Calculated properties

PBE predicts that triclinic K<sub>2</sub>AgAuO<sub>4</sub> (space group No. 2) (remark: doubtful: the cell and its end members may not have kept one structure) has a ΔH<sub>mix</sub> relative to KAgO<sub>2</sub> (P21/c) and KAuO<sub>2</sub> (P21/c) of -2.885 meV/atom.